Simulation summary

The complex formed by the O interstitial and a missing Zr atom in AlZr (No. 63) was studied in RPBE (remark: not checked against measurements; a lower pair with a displaced host atom isn't counted; only metastable, as the same atoms are lower as a pair), where its formation energy relative to the most stable O site in the extreme Zr-rich limit, where a native defect has zero formation energy equals 3.30 eV, its formation energy relative to the most stable O site in the extreme Al-rich limit, where a native defect has zero formation energy equals 2.12 eV and its formation energy above that of the most favorable O site, for chemical potentials at the middle of their allowed range equals 2.71 eV.
Within RPBE, off-center O_Al in ruthenium aluminide (No. 221) (remark: not checked against measurements; a lower pair with a displaced host atom isn't counted; only metastable, as the same atoms are lower as a pair; it's magnetic in only some functionals) is found to have a formation energy relative to the most stable O site in the extreme Al-rich limit, where a native defect has zero formation energy of 2.53 eV.
Within r2SCAN, the complex formed by the O interstitial and a missing Li atom in Al3Li (No. 221) (remark: not checked against measurements; probably only metastable against splitting into two defects) is found to have a formation energy relative to the most stable O site in the extreme Al-rich limit, where a native defect has zero formation energy of 0.69 eV, a formation energy relative to the most stable O site in the extreme Li-rich limit, where a native defect has zero formation energy of 1.06 eV and a formation energy above that of the most favorable O site, for chemical potentials at the middle of their allowed range of 0.88 eV.
The complex formed by the O interstitial and a missing Al atom in purple plague (No. 225) was studied in RPBE (remark: not checked against measurements; a lower pair with a displaced host atom isn't counted; a host atom left its site as it relaxed; only metastable, as the same atoms are lower as a pair), where its formation energy relative to the most stable O site in the extreme Au-rich limit, where a native defect has zero formation energy equals 0.91 eV, its formation energy relative to the most stable O site in the extreme Al-rich limit, where a native defect has zero formation energy equals 2.29 eV and its formation energy above that of the most favorable O site, for chemical potentials at the middle of their allowed range equals 1.29 eV.
Within r2SCAN, the complex formed by the O interstitial and a missing Al atom in Al6Re (No. 63) (vacancy on the 8g Al site, in a hole beside the vacant site) (remark: not checked against measurements) is found to have a formation energy relative to the most stable O site in the extreme Al-rich limit, where a native defect has zero formation energy of 2.48 eV, a formation energy relative to the most stable O site in the extreme Re-rich limit, where a native defect has zero formation energy of 2.03 eV and a formation energy above that of the most favorable O site, for chemical potentials at the middle of their allowed range of 2.25 eV.
Within PBEsol, interstitial O next to a vacancy of Al in Ru2Al3 (I4/mmm) (vacancy on the 2a Al site) (remark: not checked against measurements; a lower pair with a displaced host atom isn't counted; only metastable, as the same atoms are lower as a pair) is found to have a formation energy relative to the most stable O site in the extreme Ru-rich limit, where a native defect has zero formation energy of 2.02 eV, a formation energy relative to the most stable O site in the extreme Al-rich limit, where a native defect has zero formation energy of 5.01 eV and a formation energy above that of the most favorable O site, for chemical potentials at the middle of their allowed range of 3.20 eV.